Formula  Space group  Method  Result
Sn₃YBa₄O₁₂  Im3̄m  r2SCAN meta-GGA  field gradient Vzz (Ba) 2.11 ×10²¹ V/m²; field gradient's asymmetry (Ba) 0.00; quadrupole coupling size (Ba) 12.0 MHz; highest NQR line (Ba) 6.02 MHz; field gradient Vzz (Y) 0.00 ×10²¹ V/m²; field gradient Vzz (Sn) -13.9 ×10²¹ V/m²
Cd(NH3)2Cl2  C2/m  r²SCAN+rVV10  field gradient Vzz (Cd) -17.7 ×10²¹ V/m²; field gradient's asymmetry (Cd) 0.11; field gradient Vzz (N) -5.19 ×10²¹ V/m²; field gradient's asymmetry (N) 0.06; quadrupole coupling size (N) 2.56 MHz; highest NQR line (N) 1.96 MHz
PbFeO₄B  Pnma  r²SCAN+U  field gradient Vzz (Pb) 20.6 ×10²¹ V/m²; field gradient's asymmetry (Pb) 0.92; field gradient Vzz (Fe) -8.36 ×10²¹ V/m²; field gradient's asymmetry (Fe) 0.60; field gradient Vzz (B) 2.56 ×10²¹ V/m²; field gradient's asymmetry (B) 0.06
Al₄La₅Br₄  I4/mcm  r²SCAN+rVV10  field gradient Vzz (Al) 1.58 ×10²¹ V/m²; field gradient's asymmetry (Al) 0.00; quadrupole coupling size (Al) 5.61 MHz; highest NQR line (Al) 1.68 MHz
Rb₂IF₇  C2/c  r2SCAN meta-GGA  field gradient Vzz (Rb) 2.13 ×10²¹ V/m²; field gradient's asymmetry (Rb) 0.82; quadrupole coupling size (Rb) 6.86 MHz; highest NQR line (Rb) 3.80 MHz; field gradient Vzz (I) -7.42 ×10²¹ V/m²; field gradient's asymmetry (I) 0.64
Ni₂Ac₂I  P6̄m2  r²SCAN+rVV10  field gradient Vzz (Ac) -6.91 ×10²¹ V/m²; field gradient's asymmetry (Ac) 0.00; field gradient Vzz (I) 12.6 ×10²¹ V/m²; field gradient's asymmetry (I) 0.00; quadrupole coupling size (I) 209 MHz; highest NQR line (I) 62.8 MHz
Zn₃Y₂  Fdd2  r2SCAN meta-GGA  field gradient Vzz (Y) 2.18 ×10²¹ V/m²; field gradient's asymmetry (Y) 0.75
Tl₆OSe₂  C2/m  r²SCAN+rVV10  field gradient Vzz (O) -3.15 ×10²¹ V/m²; field gradient's asymmetry (O) 0.07; quadrupole coupling size (O) 1.95 MHz; highest NQR line (O) 0.584 MHz; field gradient Vzz (Se) 7.31 ×10²¹ V/m²; field gradient's asymmetry (Se) 0.12